Computed values

[r²SCAN] Cr2AlC MAX phase (P63/mmc), (10-10) surface: surface energy γ = 2.0 J/m²
[r²SCAN] Cu12Bi11GdCaSr11S36(111) (Pm) (remark: perhaps lowered by a distortion): surface energy γ = 0.5 J/m²
[r²SCAN+rVV10] SnCaSe2(111) (P4/mmm): surface energy γ = 0.6 J/m²
[r²SCAN] SnLa2CaO6(11-20) (R-3): surface energy γ = 1.0 J/m²
[r²SCAN+rVV10] GaInMgS4(211) (P4122): surface energy γ = 0.7 J/m²
[r²SCAN] PaCuSi (P63/mmc), (10-12) surface: surface energy γ = 1.7 J/m²
[r²SCAN+U+rVV10] V4Li2O11(100) (P-1): surface energy γ = 0.3 J/m²
[r²SCAN] Ca6GeO8(211) (Fm-3m): surface energy γ = 1.4 J/m²
[r²SCAN] wurtzite beryllium selenide(11-20) (P63mc): surface energy γ = 0.5 J/m²
[r²SCAN+rVV10] Na4W11Si18 (I4/mmm), (001) surface: surface energy γ = 0.3 J/m²
[r²SCAN] SnHgCu2Se2S2(111) (C2): surface energy γ = 0.4 J/m²
[r²SCAN] YVRu2 (Fm-3m), (110) surface: surface energy γ = 1.6 J/m²
[PBEsol] TiLaN2(102) (P4/nmm): surface energy γ = 1.3 J/m²
[r²SCAN] ReW3Zr2(0001) (R-3m): surface energy γ = 3.2 J/m²
[r²SCAN] Ni2Mg3(20-1) (P21/m), ISPIN = 1: surface energy γ = 1.1 J/m²
[r²SCAN+rVV10] TaS (I41md), (001) surface: surface energy γ = 1.4 J/m²
[r²SCAN] NbCsTeO6(0001) (P312), alternate slab termination (remark: may be polar): surface energy γ = 0.8 J/m²
[r²SCAN] Ti8Ga2C4Bi3(0001) (R3): surface energy γ = 0.1 J/m²
[r²SCAN] Ga8Pd3Tb3(010) (Imm2): surface energy γ = 1.2 J/m²
[r²SCAN] PtIr2Rb2Ge3(001) (Pmmn): surface energy γ = 0.1 J/m²
[r²SCAN] TiNb3Re2B4 (Cmcm), (011) surface: surface energy γ = 3.5 J/m²
[r²SCAN] Ta2Sn3Zn2O13(01-2) (P-1): surface energy γ = 1.4 J/m²
[r²SCAN] tetragonal barium carbodiimide(112): surface energy γ = 0.5 J/m²
[r²SCAN] ReAuN2(10-10) (P-6m2): surface energy γ = 2.2 J/m²
[r²SCAN] ThAlY3Ge3O14(11-20) (R-3m): surface energy γ = 1.1 J/m²
[r²SCAN] Pt4KGe12(110) (Im-3): surface energy γ = 0.9 J/m²
[r²SCAN] CrVO4-type iron(III) vanadate(001): surface energy γ = 0.7 J/m²
[r²SCAN+rVV10] B1 lead sulphide(100): surface energy γ = 0.4 J/m²
[r²SCAN] Sn3Ac(001) (I4/mmm): surface energy γ = 0.5 J/m²
[r²SCAN] VTa3Cs4N8(101) (P-4): surface energy γ = 1.3 J/m²
[r²SCAN] AlRuY2(311) (Fm-3m): surface energy γ = 1.2 J/m²
[r²SCAN] Ni5PtZn2 (P-4m2), (001) surface: surface energy γ = 2.1 J/m²